With r2SCAN meta-GGA, we obtain for UCoP2 [P4/nmm] a volume per atom of 16.1 Å^3/atom.

Calculations on CsRbTcO4 [P21/m] with r2SCAN meta-GGA yield a volume per atom of 21.2 Å^3/atom.

Calculations on InCr5S8 [P1] with r2SCAN meta-GGA yield a volume per atom of 18.4 Å^3/atom.

Calculations on Tl2Sb2OF10 [P2/c] with r2SCAN meta-GGA yield a volume per atom of 16.1 Å^3/atom.

Calculations on NaUVO6 [P21/c] with r2SCAN meta-GGA yield a volume per atom of 14.4 Å^3/atom.

With r2SCAN meta-GGA, we obtain for LuPb3 [Pm-3m] a volume per atom of 28.1 Å^3/atom.

Calculations on Ba8Pt4Au [Cm] with r2SCAN meta-GGA yield a volume per atom of 45.2 Å^3/atom.

With r2SCAN meta-GGA, we obtain for NaLi2RhCl6 [R3] a volume per atom of 20.4 Å^3/atom.

With r2SCAN meta-GGA, we obtain for CrRuZn2 [P4mm] a volume per atom of 13.5 Å^3/atom.

With r2SCAN meta-GGA, we obtain for Sc6NiSb2 [P-62m] a volume per atom of 22.0 Å^3/atom.

With r2SCAN+rVV10, we obtain for Ba3Ca2Bi4 [C2/m] a volume per atom of 40.0 Å^3/atom.

Calculations on CaMgRhIn3 [Pmma] with r2SCAN meta-GGA yield a volume per atom of 22.3 Å^3/atom.